| Crystal | Space group | System | Method | Workfunction [eV] |
|---|---|---|---|---|
| Au5Cu7 | C2/m, #12 | (31-3) surface | r2SCAN | 4.94 |
| GeZr3 | P42/n, #86 | (510) surface | r2SCAN | 3.54 |